Simulation summary

Compound	Space group	Case	Functional	Result
monazite-type yttrium orthophosphate	-	(001) surface, O termination above 2 O	DFT-r2SCAN	filled surface states above valence top 0.45 eV; empty surface states below conduction bottom 0.22 eV; tensile surface stress averaged over directions 2.8 N/m
cobalt arsenic sulfide	Pca2_1	(010) surface, S termination above Co	DFT-r2SCAN	filled surface states above valence top 0.21 eV; empty surface states below conduction bottom 0.13 eV; tensile surface stress averaged over directions 0.2 N/m
Ca2AlTaO6	P21/c	(10-1) surface, ending in half a plane of O over half a plane of O, O, Ca2AlTa, O and 2 O	DFT-r2SCAN	filled surface states above valence top 0.52 eV; empty surface states below conduction bottom 0.13 eV; tensile surface stress averaged over directions 1.0 N/m
MnOHCl	Pnma	(100) surface, OHCl termination above Mn	r2SCAN+U+rVV10	filled surface states above valence top 0.20 eV; tensile surface stress averaged over directions 0.6 N/m
Ti3ZrCa4Si4O20	P-1	(11-2) surface, 4 O termination above 4 O and Ca4ZrTi3Si4O4	DFT-r2SCAN	filled surface states above valence top 0.71 eV; tensile surface stress averaged over directions 2.1 N/m
NiMnIn2O6	P21/c	(111) surface, ending in 3 O over O	r2SCAN+U	filled surface states above valence top 0.30 eV; empty surface states below conduction bottom 0.58 eV; tensile surface stress averaged over directions 1.6 N/m
Ga7InO12	P-1	(100) surface, O termination above Ga, O and Ga	DFT-r2SCAN	filled surface states above valence top 0.88 eV; tensile surface stress averaged over directions -1.5 N/m
SnCaTeO6	P-31c	(10-12) surface, 2 O termination above O	DFT-r2SCAN	filled surface states above valence top 1.23 eV; empty surface states below conduction bottom 0.30 eV; tensile surface stress averaged over directions 0.9 N/m